Computed values

When rhombohedral In₃Al₂N₂P₃ (space group R3m) (+2.4% [11̄00] uniaxial strain, lateral dimensions fixed) is calculated with DFT (PBEsol) (remark: without LO-TO splitting), the highest Γ-point phonon frequency is 673 cm^-1.
We ran r2SCAN meta-GGA on tetragonal CoRh₄Ti₅ (space group P4/mmm) and found that its ρ is 8.200 g/cm³, its mean nearest-neighbor separation is 2.643 Å, its a is 3.130 Å, its c-axis length is 14.68 Å and its mean bond length between the Co site and its 8 nearest neighbours is 2.596 Å.
When rhombohedral NaAg₂GaCl₆ (space group R3) is calculated with HSE06 hybrid DFT, the lowest optical-branch frequency at the BZ center (negative for an imaginary mode) is 22.15 cm^-1.
We ran HSE06 hybrid DFT on La3NAs2 (space group Immm) (remark: without LO-TO splitting) and found that its highest Γ-point phonon frequency is 280 cm^-1.
We ran DFT (PBEsol) on HfCdGa2 (space group P4/mmm) and found that its bulk elastic modulus is 106 GPa.
We ran PET-OMat-S (machine-learned potential) on W2IrPt (space group Cmmm) (remark: without LO-TO splitting) and found that its highest Γ-point phonon frequency is 190 cm^-1.
When tetragonal Al₂B₃N₅ (space group I4̄m2) (under 8 GPa) is calculated with DFT (PBEsol), the volume per atom is 7 Å³ per atom.
We ran r2SCAN meta-GGA on rhombohedral CsNa₂P (space group R3̄m) and found that its volume per atom is 32 Å³ per atom.